Simulation summary

We ran DFT-HSE06 on a neutral Fr-on-Tl antisite in tetragonal Fr$_{4}$TlF$_{5}$ in I4 (40-atom cell, chemical potentials of the pure elements) and found that its formation energy E$_{f}$ is -1.66 eV.
We ran r²SCAN+rVV10 on Nb3CoSb in P21/m and found that its volume per atom is 17.6 Å^3/atom.